According to PBEsol on HSE06 bands with spin–orbit coupling, ZrNH [#216] has a one-third of the trace of the electron mobility tensor at 300 K of 143.5 cm²/Vs and a hole mobility at 300 K averaged over x, y and z of 36.61 cm²/Vs.

At the r²SCAN+rVV10 level, Pt2WSSe5 [#156] shows a mean density of states in a window of roughly ±0.2 eV centred on EF of 0.134 states/eV per atom.

According to SCAN, Be2BaP2 [#139] (remark: doubtful: it includes the strain energy of another functional's geometry) has a heat of formation of -0.86 eV/atom.

According to DFT-r2SCAN, TiSi2-type Al2Ru has an average volume per atom of 13.7 Å³/atom.